[binary-encounter-Bethe (BEB) theory on Hartree-Fock orbitals with an ωB97M-V threshold] gaseous SnCl3(OAc), name: (acetato)trichlorotin (remark: not checked against measurements): Maxwellian-averaged ionization rate coefficient at an electron temperature of 2 eV = 2.1e-16 m³/s, Maxwellian-averaged ionization rate coefficient at an electron temperature of 3 eV = 2.3e-15 m³/s, Maxwellian-averaged ionization rate coefficient at an electron temperature of 5 eV = 1.9e-14 m³/s, Maxwellian-averaged ionization rate coefficient at an electron temperature of 10 eV = 1.1e-13 m³/s
[PBE0-D3(BJ)//ωB97X-D3(BJ)] gas-phase negative ion formation via e⁻ + NiCl₂(C₂H₄) → NiCl(C₂H₄)⁻ + Cl (remark: not checked against measurements; the double hybrid and the other functionals disagree): thermochemical threshold Eth(0 K) = 1.35 eV
[r²SCAN ΔSCF] InGaZnO₄ (amorphous), O atom (neighbours Zn at 1.87 Å (which has 4 O), Zn at 1.87 Å (3 O), In at 2.05 Å (5 O); 2.54 Å from the defect) at an O vacancy (charge +2; the missing O was bonded to 1 In, 1 Ga and 1 Zn; nearest metals In at 2.1 Å, Zn at 2.2 Å, Ga at 2.4 Å, Zn at 2.9 Å and Zn at 3.0 Å) (remark: not checked against measurements; a learned potential made the glass; without the cell's charged background, about 0.2 eV higher per unit of positive charge): O 1s XPS binding energy shift vs. the mean over O atoms in the defect-free film = -0.30 eV
[r²SCAN+rVV10] free-standing (010) slab of monoclinic (P21/c) HfO₂ with 6 cation layers, double-sided H₂O adsorption, 1 per side per 26 Å² cell (remark: not checked against measurements; sensitive to the arrangement of H): ⟨dM–O⟩ for μ_2-O at the lower-E_vac surface = 2.03 Å, average Bader charge of O bonded to 2 cations at the surface with the lower vacuum level = -1.27 e, ⟨dM–O⟩ for μ_3-O at the lower-E_vac surface = 2.12 Å, average Bader charge of O bonded to 3 cations at the surface with the lower vacuum level = -1.31 e, ⟨d(OH–cation)⟩ for OH shared by 2 cations (lower-vacuum-level surface) = 2.15 Å, average Bader charge of OH bonded to 2 cations on the surface with the lower vacuum level = -0.68 e
[ωB97M-V/SMD//B3LYP-D4] F⁻-induced Si–H bond scission in the SiGe model cluster Si(GeH₃)₂F–H in water, extra explicit waters: 3, etchant: 1 M, mechanism: associative (remark: this method missed its lab check; the change with temperature is unreliable): maximum Gibbs energy rise from the reactants or any minimum to a later transition state at 80 °C = 108.1 kJ/mol, decadic logarithm of the Eyring–Polanyi rate per bond in s⁻¹ at 80 °C with etchant at 1 mol dm⁻³ = -3.1
[r²SCAN+rVV10] (0001)-oriented α-Al₂O₃ with a hydroxylated surface (15.3 bridging OH sites/nm²), band of the Mo-O stretch of O bonded to Al and Mo (one mode per cell) at the reacting site before the step O-H* + O-MoF5* → (O)2MoF4* + HF (earlier: MoF6 binds at O-H and loses F as HF), computational cell 1.4 nm² in area (remark: such values missed their lab check in r2SCAN+rVV10): harmonic vibrational frequency = 872 cm-1, harmonic vibrational frequency upon H-to-D isotopic substitution = 872 cm-1
[PBEsol + Boltzmann transport with a constant relaxation time] intermetallic TaZn₂ (No. 194), geometry optimized at the r²SCAN level (remark: the same calculation in r2SCAN missed its lab check on Hall coefficients for a constant mean free path; the mean Hall coefficient's sign depends on the scattering that is assumed): ordinary Hall effect (OHE) coefficient in a weak a-axis magnetic field at 295 K (negative for electrons) = -12.1 ×10⁻¹⁰ m³/C, initial slope dρ_H/dB of the ordinary Hall resistivity at 295 K for B ∥ c (negative if electron-like) = -14.4 ×10⁻¹⁰ m³/C, ordinary Hall coefficient R0 in the weak-field limit at 295 K, averaged over directions (negative for electron-like carriers) = -12.9 ×10⁻¹⁰ m³/C
[r²SCAN+rVV10] alpha-cristobalite SiO₂ (101) surface, single silanol coverage 4.9 /nm², reaction O-Mo(NtBu)2(NMe2)* + H2O + H2O → O-Mo(NtBu)2(OH)* + HNMe2 + H2O (co-reactant's ligand exchange; following O-H* + Mo(NtBu)2(NMe2)2 → O-Mo(NtBu)2(NMe2)* + HNMe2; the grafted Mo is bonded to one O of the surface), slab model with a 1.63 nm² lateral cell: Bader charge on the reacting Mo atom in the transition state = 2.38 e, Bader charge on the reacting N atom in the transition state = -1.16 e
[DFT (PBEsol)] Hf₀.₅Zr₀.₅O₂ with tungsten on 12.5% of its cation sites and charge-compensating vacancies on 6.25% of its cation sites, in the polar orthorhombic Pca2_1 phase, mechanically free, single Zr₁₄Hf₁₂W₄O₆₄ SQS, monodomain, long axis as 1, polarization as 3, sign of P taken from the fluorite reference (remark: not checked against measurements; the polar phase is strongly distorted): piezoelectric coefficient e31 = -1.50 C/m2, piezoelectric coefficient e32 = -0.80 C/m2, piezoelectric coefficient e15 = -0.24 C/m2, piezoelectric coefficient e24 = 0.21 C/m2
[rev-vdW-DF2] Ru(C₂H₅)(CO)₂ adsorbed on the Ru (0001) facet (remark: this method missed its lab check): formation energy relative to Ru(s), CH₄(g), H₂O(g) and H₂(g) = 3.56 eV
[a collision-limit estimate on r²SCAN-D4//PBE0-D3(BJ) with Lindemann falloff] the gas-phase reaction CH3CH(CH3)OH → CH3C(CH3)OH + H (remark: not checked against measurements): upper bound on the rate constant as log10(k/s⁻¹), 300 °C, 100 Pa N₂ = -16.1
[HISS + transition-state theory with a kT/h prefactor] N vacancy near the Si₃N₄/polar-GaN interfaces, 3.4 Å into the amorphous Si3N4 from interface 1, the Ga face, (0001), of GaN against Si3N4, total charge +2, reaction: H in the N vacancy → the vacancy + H on a nearby anion (remark: one path at one site in one model; the reactants have a lower arrangement; not checked against measurements): log10 kf (kf in s⁻¹, ZPE-corrected) at 125 °C = -9.0, log10 kf (kf in s⁻¹, ZPE-corrected) at 400 °C = 0.2
[BEEF-vdW on rescaled rev-vdW-DF2 geometries] atomic N on the Mo(110) surface, 1.8 N atoms/nm², most stable site (remark: the same calculation in rev-vdW-DF2 missed its lab check on pure metals): nitrogen adsorption energy ΔE_ads referenced to NH₃(g) − 3/2 H₂(g) (negative values are exothermic) = -0.85 eV
[hybrid DFT (HSE06)] Te-substitutional As in freestanding ML 2H-MoTe₂ (remark: not checked against measurements): formation enthalpy of the neutral defect relative to solid As and solid Te = 0.98 eV
[r²SCAN ΔSCF] cubic Y₂O₃, interstitial O (Oᵢ), charge +2, atom: Y with 7 O at 2.15 to 2.72 Å, 2.5 Å from the defect (remark: such values missed their lab check, which had only other elements): ΔEB(Y 3d) relative to the same site in the perfect lattice = 0.78 eV, Y 3d XPS chemical shift vs. the mean of all yttrium sites in the defect-free crystal = 0.86 eV, Y 3d initial-state CLS vs. the equivalent site in defect-free bulk = 0.81 eV, ΔEB(Y 3d) due to final-state effects (vs. the same site in the pristine host) = -0.03 eV
[hybrid DFT (HSE06)] Si, pair made of an Al substitutional and a Zn substitutional (Al_Si–Zn_Si), charge 0, spin 1/2, about Cs symmetry, nucleus: Si with 4 Si at 2.35 to 2.36 Å, 3.8 Å from the atom with the most spin, mean of 2 alike (remark: the cell is far too small for this state): ∫(ρ↑ − ρ↓) dV over the atom's Voronoi cell = 0.024 electrons, PAW-sphere s spin population of the atom = 0.001 electrons, net p-electron spin within the atom's projector augmented-wave sphere = 0.011 electrons, d-projected spin magnetization within the atom's PAW sphere = 0.001 electrons